DFT results

AlGaInN₄Y in Pm, monoclinic
functional: HISS
bulk modulus: 161 GPa

Ag₃Cu in P-6m2, hexagonal
functional: PBEsol
density of states within about 0.2 eV of the Fermi level: 0.295 states/eV per atom
shear modulus (Hill average): 37.21 GPa
Young's modulus (Hill average): 101.5 GPa
elastic constant C11: 177.1 GPa
elastic constant C12: 110.6 GPa
elastic constant C13: 86.51 GPa

Cu₂Ta in P6₃/mmc, hexagonal
functional: r2SCAN+SOC
calculated band gap: 0.0 eV

CaP₄ in P2₁/c, monoclinic
functional: PET-MAD-S 1.6 (machine-learned potential)
formation energy: -0.6 eV/atom